Calculated properties

K₂NaCdF₆ (I4/m, tetragonal), Cd-site Hg (HgCd), site fraction 1/4; DFT (PBEsol); density of states within about 0.4 eV of the Fermi level 0.545 states/eV per atom
AlB2-type tantalum diboride (P6/mmm, hexagonal), Ta-site Y (YTa), x_Y = 12.5%; r2SCAN-L; density of states within about 0.4 eV of the Fermi level 0.308 states/eV per atom
D0c Pt₃Al; SCAN; density of states within about 0.4 eV of the Fermi level 0.452 states/eV per atom
RuCu₃Al₈ (Pm3̄m, cubic), neutral Al on the Cu site (AlCu), 24-atom supercell; AM05; density of states within about 0.4 eV of the Fermi level 0.390 states/eV per atom
ZrSnTe₄ (Imma, orthorhombic), neutral Sn vacancy (VSn), 24-atom supercell; r2SCAN+SOC; density of states within about 0.4 eV of the Fermi level 0.531 states/eV per atom
Ca2InGaN2 (P4mm), Sn substituting for Ga, 1 in 4; vdW-DF-C09 (remark: doubtful); density of states within about 0.4 eV of the Fermi level 0.112 states/eV per atom
L12 TiRh₃; TM; density of states within about 0.4 eV of the Fermi level 0.866 states/eV per atom
Zr4NiP (P4/mcc), Pt substituting for Ni, 12.5% Pt; r2SCAN+rVV10+SOC; density of states within about 0.4 eV of the Fermi level 0.844 states/eV per atom
TaMo₃Ge₄Si₄ (Pm, monoclinic), neutral C interstitial (Cᵢ), 24-atom supercell; HSE06 hybrid DFT; density of states within about 0.4 eV of the Fermi level 0.108 states/eV per atom
TiPt₃Se₈ (P3̄m1, trigonal); r2SCAN meta-GGA; density of states within about 0.4 eV of the Fermi level 0.225 states/eV per atom
TaWCr2 (P4/mmm); DFT-LDA; density of states within about 0.4 eV of the Fermi level 0.634 states/eV per atom
La₆RhSn₂ (P31m, trigonal), neutral H interstitial (Hᵢ), 27-atom supercell; DFT (PBEsol); density of states within about 0.4 eV of the Fermi level 1.135 states/eV per atom
delta-MoN (P63mc), Fe substituting for Mo (site 1 of 2), 1 in 16; r2SCAN meta-GGA; density of states within about 0.4 eV of the Fermi level 0.382 states/eV per atom; spin polarisation near the Fermi level -2.95 %; net spin moment of the cell 2.016 μB; largest spin moment on one atom 2.986 μB
Nb₇V (I4/mmm, tetragonal), vanadium-site Cr (Cr_V), site fraction 1/4; BEEF-vdW; density of states within about 0.4 eV of the Fermi level 1.475 states/eV per atom
Ta2NbV2N5 (P3m1), Mo substituting for V (site 1 of 2), 1 in 8; r2SCAN meta-GGA; density of states within about 0.4 eV of the Fermi level 0.108 states/eV per atom
HfTi2CrC4 (P-1); HSE06 hybrid DFT; density of states within about 0.4 eV of the Fermi level 0.177 states/eV per atom; spin polarisation near the Fermi level 45.74 %; largest spin moment on one atom 2.129 μB